r2SCAN+rVV10 gives rhombohedral Cu3 Hf5 In3 Pt2 Sn2 [R3m, #160] a ρ of 11.34 g/cm³ and an atomization energy per atom of 5.43 eV atom⁻¹.
a fit to the RPA's screening (on r2SCAN's bands) gives orthorhombic ordered In0.5Ga0.5S [Pmn2_1, #31] an inverse range of the dielectric screening of 1.24 Å⁻¹.
r²SCAN predicts that cubic Cr3 Mg1 N4 (310) [Pm-3m, #221] has a specific surface energy of 1.85 J m⁻².
r²SCAN predicts that cubic Al3 O6 Sr2 (211) [I-43m, #217] (remark: may be polar) has a specific surface energy of 1.24 J m⁻².
HSE06 gives MgAl2Si10O24 [Cm] a computed direct gap Eg^dir of 6.65 eV.
Measurements on Al2TiO5 (Cmcm) find a formation enthalpy of -2607 kJ/mol, or -3.3775 eV/atom (298 K). r²SCAN gives Al2TiO5 [C2/c] a ΔHf of -3.28 eV atom⁻¹.
r2SCAN+rVV10 gives rhombohedral Ba1 S2 Yb1 [R-3m, #166] a total magnetic moment per atom of 0.00 μB per atom.
r²SCAN gives cubic Fe1 Ir1 [Pm-3m, #221] a bulk elastic modulus of 256 GPa.
HSE06 gives monoclinic Al18 Ga4 Mg2 Na2 Ni1 O41 Ti2 [C2/m, #12] a computed energy gap of 3.97 eV.
r²SCAN predicts that tetragonal Be1 N4 Si2 Zn1 [I-4, #82] has a total magnetic moment per atom of 0.00 μB per atom.
r²SCAN gives tetragonal Mg3 O12 S2 Se1 (103) [I4_1/amd, #141] a specific surface energy of 0.45 J m⁻².
r²SCAN predicts that the V_Ta^{×} defect in orthorhombic N3 Ta1 Zn2 [Cmc2_1, #36] has a total magnetic moment change ΔM upon vacancy formation of 1 μ_B.
HSE06 gives Cu3Al4PS6 [R3] a computed energy gap of 2.96 eV.
r²SCAN gives Al2TiN4H2 [R-3m] a ΔHf of -1.20 eV atom⁻¹.
r2SCAN+U+rVV10 predicts that triclinic Li2 Mo2 O7 (010) [P-1, #2] has a specific surface energy of 0.49 J m⁻².
r²SCAN predicts that La3O2(O2)3 [Cm] (remark: the magnetic order is undecided) has a total magnetic moment per atom of 0.09 μB per atom.
r²SCAN gives tetragonal Cl2 F2 Ti1 [I4_1/a, #88] an atomic volume of 22.4 Å^3/atom.
r²SCAN gives KMgSb [P4/nmm] a bulk elastic modulus of 25 GPa.
r²SCAN predicts that orthorhombic K3 Nb2 O9 Ta1 [Cmm2, #35] has an atomic volume of 12.9 Å^3/atom.
HSE06 gives triclinic Ga7 Ir1 O28 Ti8 [P1, #1] a ΔHf of -2.46 eV atom⁻¹.
r²SCAN gives rhombohedral Ir6 Y7 [R-3m, #166] (non-spin-polarized) a ρ of 10.83 g/cm³, an atomization energy per atom of 6.29 eV atom⁻¹ and a Fermi-level density of states of 0.273 per eV per atom.
HSE06 predicts that the V_O^{×} defect in rhombohedral B2 Bi1 In1 O6 [R-3, #148] (under oxygen-rich conditions) has a formation energy of 5.28 eV.
HSE06 predicts that orthorhombic Ag2 Hg1 O4 Si1 [Fmm2, #42] has an atomic volume of 14.6 Å^3/atom.
r2SCAN+rVV10 predicts that triclinic Ba4 Cs5 Nb4 O16 [P-1, #2] has a ΔHf of -2.73 eV atom⁻¹.